According to LDA, BiGaO3 (bismuth gallium oxide) (I4/mcm) has a mean electron effective mass of 0.23 m_e. According to GGA-PBE, CsTlCl3 (cesium thallium chloride) (Fm-3m) (-3% isotropic strain within the (001) plane) has a mean electron effective mass of 0.26 m_e. At the LDA level, ordered In0.5Al0.5N (Pna2_1) (uniaxially strained by +1% along [010]) shows a mean electron effective mass of 0.21 m_e. According to GGA-PBEsol, ZrSnSi2O8 (Pm) (using the ZrTiSi2O8 cell parameters) has a mean electron effective mass of 0.91 m_e. According to r²SCAN, cristobalite-like BPO4 (uniaxially strained by +0.5% along [100]) has a mean electron effective mass of 0.56 m_e. According to GGA-PBEsol, vacancy-ordered double perovskite Cs2SnCl6 (uniaxially strained by +1.6% along [001]) has a mean electron effective mass of 0.55 m_e. At the PBE+D3(BJ) level, WSSe (P-6m2) (remark: doubtful) shows a mean electron effective mass of 0.44 m_e. According to LDA, SnGeSi2O8 (Imm2) has a mean electron effective mass of 0.32 m_e. According to PBE+D3(BJ), ordered Se1.5S5.5As (P-1) (uniaxially strained by +1.6% along [001]) (remark: doubtful) has a mean electron effective mass of 0.58 m_e. At the GGA-PBEsol level, ordered Zr0.25Ti0.75O2 (Immm) (+2% isotropic strain within the (001) plane) shows a mean electron effective mass of 1.00 m_e. According to GGA-PBEsol, trirutile ZnTa2O6 has a mean electron effective mass of 0.92 m_e. At the LDA level, Hf2SnSiO8 (I-4m2) (+3% isotropic strain within the (001) plane) shows a mean electron effective mass of 0.57 m_e.